formula  symmetry  functional  density of states at the Fermi level [per eV per atom]
Ni₃MnZrSc  R3m  r²SCAN  0.77
PtLa₂Ca  R3m  r²SCAN  0.69
Sc₅As₂Te₂  Cmce  r²SCAN  0.48
PdSrBaSi₃  Fmmm  r²SCAN  0.42
Pd₃Y₄  R3̄m  r²SCAN  0.69
RuMgCa₂O₆  P2₁/c  r²SCAN  0.41
CuCoAs  P4/nmm  r²SCAN  0.61
GaNi₃V₂  Cmmm  r²SCAN  0.62
GaCu₂Pd₅  Pbam  r²SCAN  0.25
YPd6Au5  Cmmm  r²SCAN  0.25
RuFeLa₂As₂O₂  P4̄m2  r²SCAN  0.067
MgY₃C₄  Immm  r²SCAN  0.29
AlCo₃Sc₂  P6₃/mmc  r²SCAN  0.71
Sc4Rh2PdAg  R-3m  r²SCAN  0.57
Rh₂SrSb₂  I4/mmm  r²SCAN  0.64
AuLaAs₂  P4/nmm  r²SCAN  0.23
In₂Zn₂Sr  I4/mmm  r²SCAN  0.36
AlPdZr₄  I422  r²SCAN  1.05
Al₃RhLa₃Si₂  P6̄2m  r²SCAN  0.33
Ni₈ZrYB₂  P6/mmm  r²SCAN  0.50
NiMoB  Pnma  r²SCAN  0.59
RuLa₄Se₂S  P2/m  r2SCAN+rVV10  0.71
AgCuCa₂  Amm2  r²SCAN  0.56
PtScB₄  Pbam  r²SCAN  0.28